DFT results

AgInS2 in P4_12_12, #92
functional: TASK
calculated offset of the lowest direct gap above the band gap from the TASK meta-GGA: 0.00 eV

BaN4 in Pnma, #62
functional: DFT (r2SCAN)
formation energy from the elements: -0.35 eV per atom

Na2HfF6 in P-3m1
functional: r2SCAN0
ε_∞: 1.88
lowest optical phonon frequency ω_opt(Γ): -123 1/cm
max. Gamma-point phonon frequency (incl. LO/TO splitting): 633 1/cm

WMoC2 in P-6m2, #187
functional: DFT (r2SCAN)
attenuation length at a wavelength of 30.4 nm from time-dependent DFT: 13.3 nm
attenuation length at a wavelength of 58.4 nm from time-dependent DFT: 5.0 nm
TD-DFT reflectivity R at λ = 30.4 nm: 0.86 %
TD-DFT reflectivity R at λ = 58.4 nm: 35.0 %

CdMn3SeS3 in P3m1, #156, temperature: 300
functional: DFT (r2SCAN)
r2SCAN BTE 4ph share of heat-carrying phonon scattering at room temperature: 22.2 %
Λ at κ_cum/κ_L = 0.5 (r2SCAN phonon BTE, 300 K): 46.2 nm

rhombohedral perovskite HgTiO3 in R3c, #161
functional: G0W0@r2SCAN
calculated difference between the direct and fundamental G0W0 band gaps without excitonic effects: 0.00 eV

(010)-oriented Cd2InAsS2 surface in Imm2, #44
functional: DFT (r2SCAN)
surface energy σ: 0.40 J m-2

CdZnSe2 in I-42d, #122, carriers: both
functional: hybrid DFT (HSE06)
valence-band N_v*K* at the HSE06 level: 1.5
assured HSE06 complexity factor for holes: 1.5
minimum vertical separation between the two highest valence bands near the VBM (HSE06): 0.02 eV
averaged effective mass of the heavier carrier type with the HSE06 hybrid functional: 0.67 m₀

In3O3F2 in C2/m, #12
functional: hybrid DFT (HSE06)
formation energy from the elements: -1.82 eV per atom

LiAg2O3 in Pmmn, #59
functional: DFT (r2SCAN)
magnetization M: 0.00 μB/atom

Pm3Pd20P6 in Fm-3m, #225
functional: DFT (r2SCAN)
mean linear thermal expansion coefficient at room temperature within the full quasi-harmonic approximation (r2SCAN): 15.8 ppm/°C
proportion of the positive part of the thermal expansion coefficient α at room temperature cancelled by phonons with Grüneisen parameter γ < 0, from the r2SCAN functional: 0.00 %

As3Se2 in R-3m, #166
functional: r2SCAN with the coupling to phonons
remark: relaxed again to a c axis 11% longer than its try's
Sommerfeld constant from r2SCAN with any spin-orbit coupling correction included: 6.73 mJ/(mol K²)